First-principles data

Within r2SCAN, orthorhombic AgBSe2 in No. 33 is found to have a r2SCAN gap without the coupling of 2.14 eV.
orthorhombic Cu4Ga4Hf3 in No. 71 was studied in r2SCAN, where its unscreened plasma energy of free electrons equals 3.54 eV, its least unscreened plasma energy over polarisations equals 3.21 eV, its lowest plasmon equals 15.60 eV, its sunlight absorbed by an opaque piece equals 45 %, its daylight through a 10 nm film equals 25 % and its width of hyperbolic range equals 0.00 eV.
tetragonal FeNb2V in No. 123 was studied in r2SCAN, where its reflectance (450 nm) equals 57 %, its reflectance (550 nm) equals 58 %, its reflectance (633 nm) equals 58 % and its reflectance (650 nm) equals 58 %.
Rb5CmO4 in Pmmn was studied in r²SCAN+rVV10, where its mean electron mass equals 0.48 m_e.
monoclinic FeLa4OS6 in No. 8 was studied in r2SCAN, where its largest spin moment within a sphere equals 3.29 μB.
cubic B12Ba2H12 in No. 202 was studied in r2SCAN, where its calculated band gap equals 0.0 eV.
Tl2BaCaI6 in R3 was studied in r²SCAN+rVV10, where its field gradient Vzz (Ba) equals 2.63 ×10²¹ V/m², its field gradient's asymmetry (Ba) equals 0.00, its quadrupole coupling size (Ba) equals 15.0 MHz, its highest NQR line (Ba) equals 7.50 MHz, its field gradient Vzz (Ca) equals 0.116 ×10²¹ V/m² and its field gradient's asymmetry (Ca) equals 0.00.
Within r²SCAN+rVV10, CsSeH in P21/m is found to have a nearest neighbours (H–Se) of 1.47 Å and a nearest neighbours (Cs–Se) of 3.75 Å.
Hf3Co2Ru in P4/mmm was studied in r2SCAN, where its reflectance (450 nm) equals 50 %, its reflectance (550 nm) equals 45 %, its reflectance (633 nm) equals 45 % and its reflectance (650 nm) equals 46 %.
monoclinic Bi4Mg2Sr3 in No. 12 was studied in r²SCAN+rVV10, where its volume equals 33 Å³/atom.
CaCuAu4Zn2 in R-3m was studied in r2SCAN, where its energy of formation equals -0.3 eV/atom.
Within r²SCAN+rVV10, rhombohedral Ce3NpS8Tl3 in No. 166 is found to have a volume of 30 Å³/atom.